Relaxed structures from a DFT study of the reaction WBr5* → WBr4* + Br* on Si-terminated tetragonal WSi2(112) precovered with 6.4 Cl per nm²

They can include metastable forms and reference structures, such as a clean host or a free molecule. Learned potentials proposed many of the starting structures, and made any amorphous part.

A slab (Cl8Si60W24), relaxed in rev-vdW-DF2 with the first 48 atoms held:
92
Lattice="12.8777 0 0 -3.2607 9.6582 0 0 0 27.5" pbc="T T F"
Si 3.079 3.092 6
Si 9.518 3.092 6
Si -0.154 6.311 6
Si 6.285 6.311 6
Si 3.051 9.531 6
Si 9.49 9.531 6
Si 5.51 2.3 6.67
Si 11.949 2.3 6.67
Si 2.276 5.519 6.67
Si 8.715 5.519 6.67
Si -0.957 8.739 6.67
Si 5.482 8.739 6.67
W 1.479 1.485 7.322
W 7.918 1.485 7.322
W 4.685 4.705 7.322
W 11.124 4.705 7.322
W 1.451 7.924 7.322
W 7.89 7.924 7.322
Si 3.887 0.671 7.973
Si 10.326 0.671 7.973
Si 0.654 3.89 7.973
Si 7.093 3.89 7.973
Si 3.86 7.109 7.973
Si 10.299 7.109 7.973
Si 3.085 3.098 8.643
Si 9.524 3.098 8.643
Si -0.148 6.317 8.643
Si 6.29 6.317 8.643
Si 3.057 9.537 8.643
Si 9.496 9.537 8.643
W 5.493 2.283 9.294
W 11.932 2.283 9.294
W 2.26 5.503 9.294
W 8.699 5.503 9.294
W -0.973 8.722 9.294
W 5.465 8.722 9.294
Si 1.462 1.468 9.946
Si 7.901 1.468 9.946
Si 4.668 4.688 9.946
Si 11.107 4.688 9.946
Si 1.435 7.907 9.946
Si 7.874 7.907 9.946
Si 3.893 0.676 10.616
Si 10.332 0.676 10.616
Si 0.66 3.896 10.616
Si 7.099 3.896 10.616
Si 3.866 7.115 10.616
Si 10.304 7.115 10.616
W 3.067 3.088 11.243
W 3.038 9.519 11.215
W 9.511 3.091 11.254
W -0.138 6.31 11.256
W 6.286 6.307 11.257
W 9.486 9.537 11.29
Si 2.278 5.513 11.867
Si 8.706 5.518 11.881
Si 5.467 8.747 11.855
Si -0.948 8.753 11.885
Si 5.503 2.281 12.007
Si 11.949 2.287 12.003
Si 1.475 1.505 12.739
Si 7.864 1.469 12.787
Si 4.681 4.677 12.767
Si 11.116 4.664 12.759
Si 1.455 7.89 12.781
Si 7.893 7.9 12.777
W 3.883 7.133 13.148
W 10.329 7.115 13.125
W 3.908 0.676 13.209
W 10.309 0.691 13.181
W 7.133 3.942 13.185
W 0.709 3.953 13.179
Si 3.102 3.073 13.82
Si 9.508 3.057 13.837
Si -0.174 6.266 13.828
Si 3.071 9.526 13.807
Si 6.285 6.273 13.852
Si 9.631 9.428 13.87
Si 5.556 8.684 14.32
Si 8.966 5.427 14.484
Si 2.483 5.457 14.471
Si -0.717 8.583 14.524
Si 11.623 1.324 15.141
Si 4.699 1.395 15.467
Cl -0.087 3.137 15.479
Cl 6.275 3.074 15.458
Cl 2.357 5.603 16.546
Cl 8.903 5.439 16.574
Cl -0.941 8.428 16.597
Cl 5.759 0.108 16.78
Cl 3.389 2.273 16.86
Cl 11.355 0.766 17.105
